Computed values

K3ReO4 [I-42m]
functional: r²SCAN
mn* parallel to the (001) plane: 2.9 m_0

Li4ScPu3Se8 [R-3m]
functional: r²SCAN
magnetic moment: 0.94 μB/atom